Computed values

a learned potential, on slabs that it relaxed and DFT didn't run on Gd2O3 in R-3m finished: average surface energy of the equilibrium crystal shape from slabs relaxed with a machine-learned potential rather than DFT = 0.93 J/m2, fractional contribution of the dominant facet family to the Wulff surface area, using MLFF-relaxed rather than DFT-relaxed slabs = 55 %, equilibrium morphology flatness from MLFF-optimised slabs without DFT re-optimisation = 2.43, equilibrium morphology elongation (slabs optimised with an ML potential, not with DFT) = 1, Wulff particle sphericity Ψ (surface slabs relaxed by a machine-learning force field, not DFT) = 0.80
a learned potential, on slabs that it relaxed and DFT didn't run on La5 O1 Pb3 in I4/mcm, face: (0 0 1) finished: average surface energy of the equilibrium crystal shape from slabs relaxed with a machine-learned potential rather than DFT = 0.99 J/m2, fractional contribution of the dominant facet family to the Wulff surface area, using MLFF-relaxed rather than DFT-relaxed slabs = 18 %, equilibrium morphology flatness from MLFF-optimised slabs without DFT re-optimisation = 1, equilibrium morphology elongation (slabs optimised with an ML potential, not with DFT) = 1.02, Wulff particle sphericity Ψ (surface slabs relaxed by a machine-learning force field, not DFT) = 0.98, Wulff area fraction of {001} from slabs relaxed with a machine-learned potential and not with DFT = 0.00 %
a learned potential, on slabs that it relaxed and DFT didn't run on Ba2 Cu11 Li4 in P-3m1 finished: average surface energy of the equilibrium crystal shape from slabs relaxed with a machine-learned potential rather than DFT = 0.46 J/m2, fractional contribution of the dominant facet family to the Wulff surface area, using MLFF-relaxed rather than DFT-relaxed slabs = 67 %, equilibrium morphology flatness from MLFF-optimised slabs without DFT re-optimisation = 3.84, equilibrium morphology elongation (slabs optimised with an ML potential, not with DFT) = 1, Wulff particle sphericity Ψ (surface slabs relaxed by a machine-learning force field, not DFT) = 0.69
a learned potential, on slabs that it relaxed and DFT didn't run on HgSe in C2/c finished: average surface energy of the equilibrium crystal shape from slabs relaxed with a machine-learned potential rather than DFT = 0.29 J/m2, fractional contribution of the dominant facet family to the Wulff surface area, using MLFF-relaxed rather than DFT-relaxed slabs = 37 %, equilibrium morphology flatness from MLFF-optimised slabs without DFT re-optimisation = 1.15, equilibrium morphology elongation (slabs optimised with an ML potential, not with DFT) = 1.2, Wulff particle sphericity Ψ (surface slabs relaxed by a machine-learning force field, not DFT) = 0.86
a learned potential, on slabs that it relaxed and DFT didn't run on hollandite-type KMn4O8 finished: average surface energy of the equilibrium crystal shape from slabs relaxed with a machine-learned potential rather than DFT = 0.74 J/m2, fractional contribution of the dominant facet family to the Wulff surface area, using MLFF-relaxed rather than DFT-relaxed slabs = 45 %, equilibrium morphology flatness from MLFF-optimised slabs without DFT re-optimisation = 1, equilibrium morphology elongation (slabs optimised with an ML potential, not with DFT) = 1.95, Wulff particle sphericity Ψ (surface slabs relaxed by a machine-learning force field, not DFT) = 0.88
a learned potential, on slabs that it relaxed and DFT didn't run on In2 O9 Te3 in P63/m finished: average surface energy of the equilibrium crystal shape from slabs relaxed with a machine-learned potential rather than DFT = 0.38 J/m2, fractional contribution of the dominant facet family to the Wulff surface area, using MLFF-relaxed rather than DFT-relaxed slabs = 100 %, equilibrium morphology flatness from MLFF-optimised slabs without DFT re-optimisation = 1.34, equilibrium morphology elongation (slabs optimised with an ML potential, not with DFT) = 1, Wulff particle sphericity Ψ (surface slabs relaxed by a machine-learning force field, not DFT) = 0.86
a learned potential, on slabs that it relaxed and DFT didn't run on Mg1 Se5 Sr1 Zn3 in P213 finished: average surface energy of the equilibrium crystal shape from slabs relaxed with a machine-learned potential rather than DFT = 0.54 J/m2, fractional contribution of the dominant facet family to the Wulff surface area, using MLFF-relaxed rather than DFT-relaxed slabs = 59 %, equilibrium morphology flatness from MLFF-optimised slabs without DFT re-optimisation = 1, equilibrium morphology elongation (slabs optimised with an ML potential, not with DFT) = 1, Wulff particle sphericity Ψ (surface slabs relaxed by a machine-learning force field, not DFT) = 0.96
a learned potential, on slabs that it relaxed and DFT didn't run on C5 Sb1 Ti6 in R3m finished: average surface energy of the equilibrium crystal shape from slabs relaxed with a machine-learned potential rather than DFT = 1.62 J/m2, fractional contribution of the dominant facet family to the Wulff surface area, using MLFF-relaxed rather than DFT-relaxed slabs = 55 %, equilibrium morphology flatness from MLFF-optimised slabs without DFT re-optimisation = 1.75, equilibrium morphology elongation (slabs optimised with an ML potential, not with DFT) = 1, Wulff particle sphericity Ψ (surface slabs relaxed by a machine-learning force field, not DFT) = 0.81
a learned potential, on slabs that it relaxed and DFT didn't run on C7 Ti8 in P4332 finished: average surface energy of the equilibrium crystal shape from slabs relaxed with a machine-learned potential rather than DFT = 2.29 J/m2, fractional contribution of the dominant facet family to the Wulff surface area, using MLFF-relaxed rather than DFT-relaxed slabs = 100 %, equilibrium morphology flatness from MLFF-optimised slabs without DFT re-optimisation = 1, equilibrium morphology elongation (slabs optimised with an ML potential, not with DFT) = 1, Wulff particle sphericity Ψ (surface slabs relaxed by a machine-learning force field, not DFT) = 0.81
a learned potential, on slabs that it relaxed and DFT didn't run on Bi4Ti3O12 (BIT) in I-43d finished: average surface energy of the equilibrium crystal shape from slabs relaxed with a machine-learned potential rather than DFT = 0.75 J/m2, fractional contribution of the dominant facet family to the Wulff surface area, using MLFF-relaxed rather than DFT-relaxed slabs = 99 %, equilibrium morphology flatness from MLFF-optimised slabs without DFT re-optimisation = 1, equilibrium morphology elongation (slabs optimised with an ML potential, not with DFT) = 1, Wulff particle sphericity Ψ (surface slabs relaxed by a machine-learning force field, not DFT) = 0.91
a learned potential, on slabs that it relaxed and DFT didn't run on Fe5 Sb2 Si1 in I4/mcm finished: average surface energy of the equilibrium crystal shape from slabs relaxed with a machine-learned potential rather than DFT = 1.03 J/m2, fractional contribution of the dominant facet family to the Wulff surface area, using MLFF-relaxed rather than DFT-relaxed slabs = 74 %, equilibrium morphology flatness from MLFF-optimised slabs without DFT re-optimisation = 1.18, equilibrium morphology elongation (slabs optimised with an ML potential, not with DFT) = 1, Wulff particle sphericity Ψ (surface slabs relaxed by a machine-learning force field, not DFT) = 0.94
a learned potential, on slabs that it relaxed and DFT didn't run on Cs1 Hf12 Sb4 Te4 in Cmmm finished: average surface energy of the equilibrium crystal shape from slabs relaxed with a machine-learned potential rather than DFT = 0.56 J/m2, fractional contribution of the dominant facet family to the Wulff surface area, using MLFF-relaxed rather than DFT-relaxed slabs = 65 %, equilibrium morphology flatness from MLFF-optimised slabs without DFT re-optimisation = 3.74, equilibrium morphology elongation (slabs optimised with an ML potential, not with DFT) = 1.03, Wulff particle sphericity Ψ (surface slabs relaxed by a machine-learning force field, not DFT) = 0.68